[RPBE on rescaled r²SCAN geometries] Ru (P63/mmc), cleavage through a sheet of Ga on Ru sites in the (0001) plane, 3.95 Ga per nm² or 1 per 4 primitive cells of the plane, neutral cell, cut between atomic planes 2.13 Å apart (remark: not checked against measurements; may be of another magnetic state): relaxed work of separation (both faces together) = 4.07 J/m²
[r²SCAN+rVV10 on r²SCAN geometries] Ir (Fm-3m, no. 225), (111) cleavage through a layer of substitutional In on Ir sites, 3.91 In per nm² or 1 per 4 primitive cells of the plane, neutral cell, cut between atomic planes 2.22 Å apart (remark: not checked against measurements): relaxed work of separation (both faces together) = 4.89 J/m²